F on O's site in monoclinic ZrO2 [P21/c] (charge 0, spin 1/2, on the O site with 3 Zr at a mean 2.09 Å, about C1 symmetry, nucleus: Zr with 7 O at 2.03 to 2.29 Å, 3.95 Å from the atom with the most spin) was studied in DD-PBE0 on HSE06 geometries (remark: hardly checked against measurements for such a metal; much of the isotropic part may be the PAW potential's error; the isotropic part is numerically unsure by about 3 MHz; the orbital term is left out, and may be large; the isotropic part lacks core polarization), where its isotropic ⁹¹Zr HFCC equals 5.98 MHz.